{"compound": "Pt4S8SeSn4Te7", "space_group": "P3m1", "method": "PET-MAD-S 1.6 (machine-learned potential)", "remark": "doubtful: it includes the strain energy of another functional's geometry", "mixing enthalpy with respect to P3m1 SnPtS2Se2 and P3m1 SnPtS2Te2 [meV atom⁻¹]": 15.22}